First-principles data

revPBE predicts that ordered PtGe₀.₅Si₀.₅ (space group Pmn2₁, #31) has a density of electronic states g(E) within roughly 0.4 eV on either side of the Fermi level of 0.265 states/eV per atom.

PBE+D3(BJ) predicts that ordered TlAlS₀.₅Se₁.₅ (space group P3m1, #156) has an average electron effective mass of 0.10 m_e.

r²SCAN gives ordered NiSi₀.₂₅Ge₀.₇₅ (space group Pm, #6) a formation energy of -0.31 eV atom⁻¹.

GGA-PBEsol predicts that Al₃PSbAs (space group Pmm2, #25) (2/2 superlattice) has a mean bond length at the Sb site for 4-fold coordination of 2.620 Å.